First-principles data

| formula | symmetry | case | functional | remark | ionization potential [eV] |
|---|---|---|---|---|---|
| HfTeSe$_{4}$ | #10 | sheet, 2 layers thick | LAK | - | 5.65 |
| SrSn$_{2}$Se$_{3}$ (10$\bar{1}$0) | #164 | 14.8 Å thin film | DFT-r2SCAN | - | 4.78 |
| TiSiC2 | R3m | (11-20) surface, 6.3 Å film | DFT-r2SCAN | doubtful: the cells may differ in a second way, such as a distortion that only some of them made, so their differences needn't come from the stated change | 4.39 |
| Cu$_{2}$InAlS$_{2}$Se$_{2}$ (100) | #5 | 5.5 Å thin film | DFT-PBEsol | - | 4.98 |
| CuHgO2 | C2/m | (010) surface, 4.5 Å film | DFT-PBEsol | - | 5.23 |
| SbGaS$_{2}$Te (010) | #9 | 9.3 Å thin film | HISS | - | 6.07 |
| Ga$_{5}$NAs$_{4}$ (100) | #44 | 7.7 Å thin film | DFT-HSE06 | - | 5.71 |
| Na$_{2}$HgSnSe$_{4}$ (100) | #82 | 13.5 Å thin film | DFT-r2SCAN | - | 5.83 |